First-principles data

According to r²SCAN+rVV10, the reaction [C6H6N]H* + Ru(EtCp)2 → [C6H6N]Ru(EtCp)* + EtCpH (Ru(EtCp)2 = bis(ethylcyclopentadienyl)ruthenium) at a full inhibitor layer of aniline (bound by aniline → aniline*; 3.3 per nm²) on a-HfO₂ surface covered with fluorine at 6.7 atoms/nm² (1.19 nm² cell) (remark: a spectator ligand has slipped on or left its metal; one patch of a glass that a learned potential made; the slab has a lower form) has a d(H–C) of the reacting pair at the TS of 2.08 Å, a d(Ru–N) of the reacting pair at the TS of 2.52 Å, a d(N–H) of the reacting pair at the TS of 1.55 Å, a reacting Ru-C distance at the transition state, shortest of 5 of 2.11 Å and a reacting ruthenium–carbon distance at the transition state, longest of 5 of 2.19 Å.
According to r²SCAN+rVV10, methoxo(methyl)bis(methylcyclopentadienyl)hafnium adsorbed on a full inhibitor layer of butanethiol (bound by BuSH → C4H9S* + ½ H2; 6.1 per nm²) on clean W(110) (1.48 nm² cell) has a nearest-neighbor distance from the molecule's C to inhibitor H of 2.75 Å, a h(Hf) of the precursor above the uppermost heavy atom of the unperturbed layer of 4.2 Å and a net Bader charge of the adsorbed molecule of 0.00 e.